Computed values

BeCd₂O₃ (beryllium cadmium oxide) (Imm2) was studied in MACE-MPA-0+D3(BJ) (machine-learned potential) (remark: without LO-TO splitting), where its highest-frequency Γ mode without LO–TO splitting equals 726 cm⁻¹.

Within PBEsol, AlGaInYAs₄ (Pm) (remark: without LO-TO splitting) is found to have a highest-frequency Γ mode without LO–TO splitting of 344 cm⁻¹.

the Cu-In compound Cu₂In (Fd-3m) was studied in PBEsol (remark: without LO-TO splitting), where its highest-frequency Γ mode without LO–TO splitting equals 301 cm⁻¹.

Nb8AsP7 (Cmm2) (-0.8% biaxial strain in the (010) plane) was studied in MACE-MPA-0 (machine-learned potential) (remark: without LO-TO splitting), where its highest-frequency Γ mode without LO–TO splitting equals 298 cm⁻¹.